With transition-state theory on r2SCAN+rVV10, we obtain for the reaction O-H* + Ru(EtCp)2 → O-Ru(EtCp)* + EtCpH (Ru(EtCp)2 = bis(ethylcyclopentadienyl)ruthenium) on hydroxylated m-HfO2(-111) (2.3 terminal OH/nm², 2.3 bridging OH/nm²) (lateral cell area 1.31 nm², under 10 Pa of gas) (remark: this method missed its lab check on sticking probabilities; an upper limit) a log10 of the net rate per site in s⁻¹, ignoring competing reactions (150 °C) of -14.1, a log10 of the net rate per site in s⁻¹, ignoring competing reactions (250 °C) of -10.5, a log10 of the net rate per site in s⁻¹, ignoring competing reactions (350 °C) of -8.4 and a log10 of the net rate per site in s⁻¹, ignoring competing reactions (450 °C) of -7.2.